optB88-vdW//r²SCAN+rVV10 run on amorphous SiO2 with 4.1 OH per 100 Å² of surface, reaction O-H* + RuCp2 → O-Ru(C5H5)* + CpH (RuCp2 = bis(cyclopentadienyl)ruthenium) at a full inhibitor layer of bis(dimethylamino)dimethylsilane (bound by SiMe2(NMe2)2 + H* → SiC4H12N* + C2H7N; 2.1 per nm²), lateral cell area: 1.45 nm² (remark: not checked against measurements; an unconfirmed saddle; one patch of a glass that a learned potential made; the slab has a lower form) finished: transition-state energy relative to the separated reactants = 1.33 eV, surface reaction barrier starting from the adsorbed state = 2.32 eV, inhibitor-induced shift in transition-state energy (inhibited minus uninhibited surface, each at its best site) = 1.08 eV